Calculated properties

hydroxylated monoclinic HfO2(-111), with 2.3 terminal OH and 2.3 bridging OH per nm², surface Hf atom (bonded to 6 O, and to N of the adsorbate; 1.8 Å below the adsorbate-free surface's top heavy atom; one of 2 alike) beside the adsorbed product of the step O-H* + Zr(NMe2)4 → O-Zr(NMe2)3* + HNMe2, coverage 0.76 per nm² by HSE06 ΔSCF on r2SCAN+rVV10 geometries (remark: its lab check passed, but had no case like this; the product may have lower forms; less sure for a transition metal in a compound) → core-level Hf 4f7/2 binding-energy shift (relative to the substrate's own line) -0.01 eV